{"compound": "Ni2SrGe2", "space_group": "I4/mmm", "method": "r2SCAN", "mean absorption of a small sphere in water from 700 to 1350 nm [μm² per μm³]": 10.8, "mean absorption of a small sphere in water from 400 to 700 nm [μm² per μm³]": 21.8}
{"compound": "NiMg2Y", "space_group": "Cmcm", "method": "r2SCAN", "mean absorption of a small sphere in water from 700 to 1350 nm [μm² per μm³]": 3.8, "mean absorption of a small sphere in water from 400 to 700 nm [μm² per μm³]": 16.7}
{"compound": "GaInPt", "space_group": "F-43m", "method": "r2SCAN", "mean absorption of a small sphere in water from 700 to 1350 nm [μm² per μm³]": 1.9, "mean absorption of a small sphere in water from 400 to 700 nm [μm² per μm³]": 27.8}
{"compound": "Nb4WRe2Ru", "space_group": "I4/mmm", "method": "r2SCAN", "mean absorption of a small sphere in water from 700 to 1350 nm [μm² per μm³]": 2.5, "mean absorption of a small sphere in water from 400 to 700 nm [μm² per μm³]": 9.3}
{"compound": "Pt2SrSi2", "space_group": "P4/nmm", "method": "r2SCAN", "mean absorption of a small sphere in water from 700 to 1350 nm [μm² per μm³]": 4.8, "mean absorption of a small sphere in water from 400 to 700 nm [μm² per μm³]": 29.9}
{"compound": "GaPdSc", "space_group": "Pnma", "method": "r2SCAN", "mean absorption of a small sphere in water from 700 to 1350 nm [μm² per μm³]": 7.2, "mean absorption of a small sphere in water from 400 to 700 nm [μm² per μm³]": 19.6}
{"compound": "Zn3NiY4", "space_group": "Im-3m", "method": "r2SCAN", "mean absorption of a small sphere in water from 700 to 1350 nm [μm² per μm³]": 8.9, "mean absorption of a small sphere in water from 400 to 700 nm [μm² per μm³]": 18.3}
{"compound": "NbRhSi", "space_group": "Pnma", "method": "r2SCAN", "mean absorption of a small sphere in water from 700 to 1350 nm [μm² per μm³]": 3.1, "mean absorption of a small sphere in water from 400 to 700 nm [μm² per μm³]": 11.4}
{"compound": "SrRh6As4", "space_group": "P-6m2", "method": "r2SCAN", "mean absorption of a small sphere in water from 700 to 1350 nm [μm² per μm³]": 4.8, "mean absorption of a small sphere in water from 400 to 700 nm [μm² per μm³]": 13.2}
{"compound": "PdSb2", "space_group": "Fm-3m", "system": "wavelength: 633, thickness: 10", "method": "PBEsol", "mean absorption of a small sphere in water from 700 to 1350 nm [μm² per μm³]": 3.8, "mean ε2 of the transitions between bands from 800 to 2500 nm": 60.0}
{"compound": "AgBaO2", "space_group": "P42/mmc", "method": "r2SCAN", "mean absorption of a small sphere in water from 700 to 1350 nm [μm² per μm³]": 12.8, "mean absorption of a small sphere in water from 400 to 700 nm [μm² per μm³]": 21.6}
{"compound": "Pt2Si3", "space_group": "P63/mmc", "method": "r2SCAN", "mean absorption of a small sphere in water from 700 to 1350 nm [μm² per μm³]": 7.4, "mean absorption of a small sphere in water from 400 to 700 nm [μm² per μm³]": 16.2}